Calculated properties

compound & symmetry & case & theory & remark & result \\
\hline
IGZO & P2/m, No. 10 & Cr-for-Ga substitution (CrGa), Ga and Zn ordered in rows, charge +2, spin 1/2, about Cs symmetry, nucleus: Ga with 5 O at 1.86 to 2.10 Å, 3.33 Å from the atom with the most spin, mean of 2 alike & HSE06 hybrid DFT & - & ⁶⁹Ga quadrupole coupling constant 25.9 MHz; asymmetry parameter η 0.37; local spin population from Voronoi analysis 0.000 electrons \\
wurtzite gallium nitride & P6$_3$mc, No. 186 & interstitial F atom adjacent to an O-for-N substitution ($\mathrm{F_{i}}$–$\mathrm{O_{N}}$), charge +1, spin 1/2, about C1 symmetry, nucleus: Ga with 4 N at 1.89 to 1.95 Å, 1.89 Å from the atom with the most spin & PBEsol on HSE06 geometries & this charge is never the stable one & ⁶⁹Ga quadrupole coupling constant 16.8 MHz; local spin population from Voronoi analysis 0.001 electrons \\
monoclinic gallium oxide & - & Mg-for-Ga substitution (MgGa), charge +1, spin 1, on the Ga site with 6 O at a mean 2.00 Å, about C1 symmetry, nucleus: Ga with 4 O at 1.81 to 1.92 Å, 1.92 Å from the atom with the most spin & r2SCAN on HSE06 geometries & - & ⁶⁹Ga quadrupole coupling constant 32.6 MHz; local spin population from Voronoi analysis -0.007 electrons \\
α-quartz silica & P3$_2$21, No. 154 & Ga-for-Si substitution adjacent to a C-for-O substitution (GaSi–CO), charge 0, spin 1/2, about C1 symmetry, nucleus: Ga with 2 O at 1.75 to 1.77 Å and 1 C at 1.89 Å, part of the defect, 1.89 Å from the atom with the most spin & r2SCAN on HSE06 geometries & - & ⁶⁹Ga quadrupole coupling constant 112 MHz; local spin population from Voronoi analysis 0.003 electrons \\